Calculated properties

DFT-PBEsol run on GaIn3Mg4Ba2 in C222, orthorhombic, substitutional Sn on the In site (5-fold site), 1 in every 9 substituted finished: DOS within ~0.4 eV of EF = 0.591 states/eV per atom
DFT-r2SCAN run on BiPd4Se in C2/m, monoclinic, substitutional Ag on the Pd site (next to 1 Bi, 7 Pd and 3 Se), 1 in every 16 substituted finished: DOS within ~0.4 eV of EF = 0.476 states/eV per atom
DFT-PBEsol run on SnGe2 in Imma, (001) surface, 6.0 Å film, hydrogen-capped finished: ionisation energy = 4.42 eV
r²SCAN+D3(BJ) run on Sn5CdO6 in P1, triclinic finished: lattice constant a = 5.384 angstrom, b lattice parameter = 5.819 angstrom, lattice constant c = 7.631 angstrom
LAK run on BiSb5Se6Te3 in P1, triclinic, neutral Sb antisite on the Te site (next to 2 Bi and 4 Sb), 30-atom supercell, referenced to the pure elements (remark: doubtful: it includes the strain energy of another functional's geometry) finished: defect formation enthalpy ΔHf = 0.80 eV
DFT-HSE06 run on ZnCdSSe in Pmn2_1, orthorhombic, (100) surface, 8.1-Å-thick slab finished: surface formation energy = 0.33 J/m^2
r²SCAN+SOC run on Cu4La2Ge3As in P4mm, tetragonal, substitutional Zn on the Ge site (site 1 of 3), 1 in every 9 substituted (remark: doubtful: it includes the strain energy of another functional's geometry) finished: substitution energy = 0.71 eV
MACE-MPA-0 (machine-learned potential) run on Pd2SrBaP2 in P-3m1, trigonal, substitutional S on the P site, 1 in every 8 substituted finished: substitution energy = -1.03 eV
r²SCAN+D3(BJ)-ATM run on AlGaTa4C2 in P-6m2, hexagonal, (11-20) surface, 7.7-Å-thick slab finished: E_vac − EF = 3.85 eV
AM05 run on Al7Cu2NiPt2 in Cm, monoclinic finished: DOS within ~0.4 eV of EF = 0.415 states/eV per atom
optB88-vdW run on Mg2NiAg in Fm-3m, Au substituting for Ag, 1 in 8 finished: DOS within ~0.4 eV of EF = 0.430 states/eV per atom
DFT-r2SCAN run on NbHf2C3 in I4/mmm, tetragonal, (001) surface, 20.4-Å-thick slab finished: DOS within ~0.2 eV of EF = 0.205 states/eV per atom
DFT-PBEsol run on Au2Zr3Hf in P4mm, tetragonal finished: frequency of the lowest Γ-point optical mode (negative values denote imaginary frequencies) = 58.76 1/cm
DFT-r2SCAN run on Fe4Co3PtNi2 in Amm2, (010) surface, 7.2 Å film finished: net magnetization = 1.91 Bohr magnetons per atom
N12 run on SnZnNb4C2 in P-6m2, hexagonal (remark: doubtful: it includes the strain energy of another functional's geometry) finished: heat of formation = -0.51 eV atom⁻¹
r²SCAN+SOC run on Ag2CaGeF8 in Cmmm, orthorhombic (remark: doubtful: it includes the strain energy of another functional's geometry) finished: heat of formation = -2.51 eV atom⁻¹
BLYP run on TaMg2N3 in C2/c, monoclinic finished: CBM effective mass = 0.63 mₑ
DFT-HSE06 run on InAuLu in P-62m, hexagonal finished: DOS within ~0.2 eV of EF = 0.222 states/eV per atom
r²SCAN+D4 run on Al3Ca2Si4 in P2_1, monoclinic finished: DOS within ~0.4 eV of EF = 0.329 states/eV per atom
HSE06+D3(BJ) run on V4O9N in P1, triclinic, middle pair (remark: doubtful: it includes the strain energy of another functional's geometry) finished: pair interaction energy (negative = attractive) = -3.298 eV
DFT-r2SCAN run on SiGe in P1, triclinic, neutral Si antisite on the Ge site (site 4 of 7), Si-rich case, periodic cell with 28 atoms finished: defect formation enthalpy ΔHf = 0.03 eV
DFT-HSE06 run on NaScTiSnO6 in R3 finished: theoretical band gap Eg = 5.05 eV
DFT-r2SCAN run on BiHgCsF6 in P312, trigonal, neutral F vacancy, 27-atom supercell, referenced to the pure elements finished: defect formation enthalpy ΔHf = 3.55 eV
DFT-PBEsol run on AlB2-type vanadium diboride, (10-11) surface, 11.7-Å-thick slab finished: surface formation energy = 2.45 J/m^2